Computed values

DFT (PBEsol) run on Ru_3 supported on hydroxylated α-Al2O3 (0001) with 15.3 bridging OH/nm², lowest-energy geometry found, no chemical reaction with the support (remark: the same calculation in r2SCAN+rVV10 missed its lab check; rests on an intact structure that is metastable against reacting with the surface) finished: −E_form per atom of the adsorbed cluster, relative to isolated adatoms (positive = stable) = 2.54 eV, energy required to detach a single atom from the cluster onto the bare surface as an isolated adatom = 3.47 eV
DFT (PBEsol) run on rutile-type TiO2–ZrO2 superlattice with (110) interfaces, repeat unit of 3 then 1 cation planes, zero applied stress, Pm symmetry, ideal rutile parent-cell axes, a ≤ b (remark: the same calculation in r2SCAN+rVV10 missed its lab check; the rutile cell can't hold a distortion that may lower it; functionals give different space groups; the cell is polar, so this may be a frozen ferroelectric's response; undoped rutile TiO2 comes out much too soft) finished: ω_soft (E ∥ a) = 124 cm⁻¹, frequency of the soft mode polarized along b = 124 cm⁻¹, frequency of the c-polarised soft phonon = 79 cm⁻¹, Δε_soft/ε_ion along a = 0.67, fraction of the b-axis ionic permittivity due to the soft mode = 0.67, proportion of the ionic dielectric response along c arising from the soft phonon = 0.31